NiCuF6 in R-3, (11-20) face, d_slab = 12.2 Å
functional: PET-OMat-S (machine-learned potential)
surface energy: 0.52 J/m2

AuGaS2 in Cc, (010) face, d_slab = 16.8 Å
functional: DFT (LDA)
remark: doubtful: it includes the strain energy of another functional's geometry
surface energy: 0.46 J/m2

TiMoAl4 in Imma, (110) face, d_slab = 8.2 Å
functional: DFT-r2SCAN
surface energy: 1.91 J/m2

TaW4Mo4 in I4/mmm, (100) face, d_slab = 9.5 Å
functional: DFT-PBEsol
surface energy: 3.93 J/m2